Computed values

- monoclinic hafnia, carbon-zirconium pair (C_O–Zr_Hf), charge +4, at a 3-fold site of O, C1 symmetry, local vibrational mode: the 2nd highest of 3, mainly a stretch of O-C: HSE06 at r2SCAN's lattice (remark: its lab check passed, but had no case like this) harmonic wavenumber 1250 cm-1
- Si(001)-(2×1) surface covered with adsorbed hydrogen, band of the Ge-H stretch of GeH bonded to Ge and two Si (2 modes per cell) at the reacting site before the step BH3(g) + H* → BH2* + H2(g) (at a surface Ge atom next to Ge), 2.4 nm² per periodic cell: rev-vdW-DF2 harmonic wavenumber (intensity-weighted mean) 1982 cm-1
- amorphous SiO2 with 4.1 OH per nm², band of the torsion of OH bonded to Si (one mode per cell) at the reacting site before the step O-H* + SiMe3(NMe2) → O-SiMe2(NMe2)* + CH4, 1.5 nm² cell: GGA-PBEsol (remark: such values missed their lab check in r2SCAN+rVV10; one small patch, and a learned potential made the glass; less sure, as it couples to atoms that were held) harmonic wavenumber 566 cm-1
- OH-terminated α-Al2O3(0001) with 15.3 bridging OH nm⁻², band of the bend of OH bonded to two Al (the 4th highest in wavenumber of 5 such; one mode per cell) at the reacting site after the step O-H* + MoCl5 → O-MoCl4* + HCl, 1.4 nm² per periodic cell: rev-vdW-DF2 (remark: such values missed their lab check in r2SCAN+rVV10; the product may have lower forms) harmonic wavenumber 822 cm-1
- β-Si3N4 (space group P63/m), P on Si's site next to P on Si's site, charge -2, C1 symmetry, local vibrational mode: the highest of 4 found about its light atoms, mainly a stretch of N-P: PBEsol at r2SCAN's lattice (remark: further local modes may be missing) harmonic wavenumber 1265 cm-1
- 2×1-reconstructed (100) face of germanium with one hydrogen atom chemisorbed on every dimer atom, band of the bend of GeH bonded to three Ge (16 modes per cell), 1.3 nm² per periodic cell: rev-vdW-DF2 harmonic wavenumber (intensity-weighted mean) 520 cm-1
- gaseous InFBr2⁻, doublet, anion of: dibromofluoroindium: ωB97X-D3(BJ) harmonic wavenumber (mode 1 of 6 in ascending order) 54 cm-1, harmonic wavenumber (mode 2 of 6 in ascending order) 103 cm-1, harmonic wavenumber (mode 3 of 6 in ascending order) 107 cm-1, harmonic wavenumber (mode 4 of 6 in ascending order) 203 cm-1, harmonic wavenumber (mode 5 of 6 in ascending order) 217 cm-1, harmonic wavenumber (mode 6 of 6 in ascending order) 495 cm-1
- (NH2 + H)/AlN(10-10) at full coverage (one NH2 atop each surface Al, one H atop each surface N), gain peak (mostly the C-H stretch of CH3 bonded to N) in the infrared difference spectrum (after less before, reacting groups only, field normal to the surface, 20 cm-1 line width) of the step N-H* + Hf(NEtMe)4 → N-Hf(NEtMe)3* + HNEtMe, 0.9 nm² per periodic cell: r2SCAN+rVV10 (remark: noisy force constants; the product may have lower forms) harmonic wavenumber 2968 cm-1
- 4H-silicon carbide, aluminum-fluorine pair (Al_Si–F_i), 4H polytype, charge 0, Cs symmetry, local vibrational mode: the 2nd highest of 4, mostly of atoms other than the defect's F and Al, in a phonon gap: HSE06 at r2SCAN's lattice (remark: its lab check passed, but had no case like this) harmonic wavenumber 714 cm-1
- hydroxylated wurtzite ZnO(0001) surface at a bridging OH coverage of 5.6 nm⁻², band of the bend of OH bonded to three Zn (the higher in wavenumber of 2 such; one mode per cell) at the reacting site after the step O-H* + MoO2Cl2 → O-MoO2Cl* + HCl, 1.1 nm² per periodic cell: GGA-PBEsol (remark: such values missed their lab check in r2SCAN+rVV10; the slab has an unscreened polarization field; the product may have lower forms) harmonic wavenumber 704 cm-1
- bixbyite In2O3 (space group Ia-3), Zr on In's site next to interstitial O, charge +1, C1 symmetry, local vibrational mode: the 2nd highest of 2, an asymmetric Zr-O-In stretch: HSE06 at r2SCAN's lattice (remark: its lab check passed, but had no case like this; may lie within the host's longitudinal optical band) harmonic wavenumber 664 cm-1
- gaseous CFBr⁺, doublet, cation of: bromofluoromethylene: ωB97X-D3(BJ) harmonic wavenumber (mode 1 of 3 in ascending order) 400 cm-1, harmonic wavenumber (mode 2 of 3 in ascending order) 783 cm-1, harmonic wavenumber (mode 3 of 3 in ascending order) 1534 cm-1
- clean GaN(0001)-2×2 with Ga adatoms, band of the Ga-H stretch of GaH bonded to three N (one mode per cell) at the reacting site after the step H2(g) → H* + H* (at an adatom and the nearest rest atom (bare Ga and bare Ga)), 1.0 nm² per periodic cell: rev-vdW-DF2 (remark: the product may have lower forms) harmonic wavenumber 1905 cm-1
- magnesium oxide (MgO), vacancy-hydrogen pair (V_O–H_i), charge +1, Oh symmetry, local vibrational mode: the only one, 3-fold degenerate: r²SCAN (remark: the H fills the vacancy) harmonic wavenumber 1005 cm-1, harmonic wavenumber (from the fewer displacements used to compare functionals) 1009 cm-1, harmonic wavenumber (D in place of the defect's H) 737 cm-1
- gaseous Al(SH)⁺, doublet, cation of: (sulfanyl)aluminium: ωB97X-D3(BJ) harmonic wavenumber (mode 1 of 3 in ascending order) 502 cm-1, harmonic wavenumber (mode 2 of 3 in ascending order) 636 cm-1, harmonic wavenumber (mode 3 of 3 in ascending order) 2681 cm-1
- pristine Cu(111), band of the symmetric Hf-Cl stretch of Cl bonded to Hf (one mode per cell) at the reacting site after the step HfCl4 → HfCl3* + Cl*, 0.9 nm² per periodic cell: rev-vdW-DF2 (remark: such values missed their lab check in r2SCAN+rVV10; the product may have lower forms) harmonic wavenumber 354 cm-1